DFT results

Heusler compound Ru2CrSi, double counting: fixed, bands: r2scan, kelvin: 600 by r2SCAN+DMFT at 600 K with a fixed double counting, paramagnetic -> DMFT persistent local moment 2.29 Bohr magnetons, equal-time local moment from DMFT 2.75 Bohr magnetons